Computed values

With r2SCAN, we obtain for Pb3TiO6 (Pm) a calculated band gap of 1.46 eV.

With GW (G0W0@r2SCAN), we obtain for NaBaOsH7 (C2221) a calculated band gap of 4.74 eV.

With GW (G0W0@r2SCAN), we obtain for Zn2GeO4 (I-42d) (start: r²SCAN) a calculated band gap of 4.48 eV. When Zn2GeO4 (R-3) is measured, the band gap is 4.68 eV.

With r2SCAN+rVV10, we obtain for K5Br7 (C2/m) a calculated band gap of 2.37 eV.

Calculations on NaNbOF4 (Cc) with HSE06 yield a calculated band gap of 6.20 eV.

With r2SCAN, we obtain for TaHS (R-3m) a calculated band gap of 0.00 eV.

With r2SCAN, we obtain for LiMoIr8 (P4/m) a calculated band gap of 0.00 eV.

With r2SCAN+rVV10, we obtain for Cs2Mo3P3 (P-6m2) a calculated band gap of 0.00 eV.

Calculations on HF (Cmc21) with GW (G0W0@r2SCAN) yield a calculated band gap of 13.96 eV.

Calculations on FrHBr2 (C2/m) with HSE06 yield a calculated band gap of 5.20 eV.

Calculations on ZnBe(SeCN)4 (P21) with DD-RSH-CAM with spin-orbit coupling yield a calculated band gap of 6.12 eV.

With HSE06, we obtain for SrTa2V2O11 (Cm) a calculated band gap of 4.22 eV.

Calculations on MgSn2P2 (R-3m) with HSE06+D3 yield a calculated band gap of 0.00 eV.

Calculations on Li3Sc6Pt4Sb7 (R3) with HSE06 yield a calculated band gap of 0.13 eV.

Calculations on NdTiNbO6 (P21/c) with HSE06 (remark: 4f levels left out) yield a calculated band gap of 4.38 eV.

With r2SCAN, we obtain for A15 Mo3Be a calculated band gap of 0.00 eV.